Simulation summary

hexagonal CuAlO2(10-10) covered by KZnF3(100) by r2SCAN+rVV10 -> work of separation 1.02 J/m², shortest distance across 1.87 Å, interface dipole -1.22 eV
ZrB2(0001) covered by Cs(111), fit 3 by r2SCAN+rVV10 -> work of separation 1.88 J/m², shortest distance across 3.04 Å, contact potential -4.15 eV
K/InAs(001) stack by DFT-r2SCAN -> interface energy -0.410 J/m²
MgO(100) contacted by tetragonal YSi2(001) by r2SCAN+rVV10 with HSE06 band edges (remark: this method failed a lab check: a barrier's change between two metals on one substrate) -> electron barrier 3.54 eV, hole barrier 3.16 eV
Fm-3m SrF2(110) on Pnma PrScO3(001) by r2SCAN+rVV10 -> work of separation 0.949 J/m², shortest distance across 2.18 Å, interface dipole -1.64 eV
amorphous HfSiO4 covered by BiPt by r2SCAN with HSE06 band edges (remark: a learned potential made the glass; doubtful) -> hole barrier 4.47 eV
P4/nmm SnO(001) on Pnma Cd2GeAs4(001) by r2SCAN+rVV10 -> work of separation 0.409 J/m², shortest distance across 3.42 Å, interface dipole -0.195 eV
BaZrN2(001) deposited on BaHfN2(001) by r2SCAN+rVV10 with HSE06 band edges -> valence offset (film less substrate) -0.0329 eV, conduction offset (film less substrate) -0.192 eV
amorphous HfO2 covered by Al3Ca by r2SCAN with HSE06 band edges (remark: a learned potential made the glass; doubtful) -> hole barrier 4.64 eV
LiH(100) contacted by Ir(111) by r2SCAN+rVV10 with HSE06 band edges (remark: this method failed a lab check: a barrier's change between two metals on one substrate) -> electron barrier 0.420 eV, hole barrier 3.54 eV
CdTe(110) covered by KF(100) by r2SCAN+rVV10 -> work of separation 0.224 J/m², shortest distance across 2.27 Å, interface dipole -1.49 eV
InAs/InAlAs (In fraction 0.625) heterostructure, (001) orientation, at the in-plane lattice constant of In0.81Al0.19As by HSE06 + spin-orbit coupling -> electron barrier from the first layer into the second 0.491 eV, hole barrier from the first layer into the second 0.235 eV, computed first layer's gap 0.313 eV, computed second layer's gap 1.04 eV